Compound  Case  Method  Remark  Result
(100) MoSi2-type Cr2Al surface  7.3 Å slab  LDA  doubtful  work function Φ 3.76 eV
(0001) 2H-Ge surface  9.9-Å-thick slab passivated with hydrogen  r²SCAN  -  EA 3.89 eV